crystal; symmetry; system; method; remark; result
W3Mo4; #42; -; MACE-MPA-0 (machine-learned potential); without LO-TO splitting; top zone-centre optical mode 234 cm-1
Rb3TcO4; #121; uniaxially strained by -2% along [100]; DFT (PBEsol); -; "strain energy per atom 1.277 meV atom⁻¹; uniaxial stress (tension positive) -0.954 GPa"
Rh6FeCuGa8; I4/mmm; -; N12; -; calculated energy band gap 0.00 eV
B20 cobalt monogermanide; #198; -; DFT (PBEsol); doubtful: it includes the strain energy of another functional's geometry; enthalpy of formation -0.24 eV atom⁻¹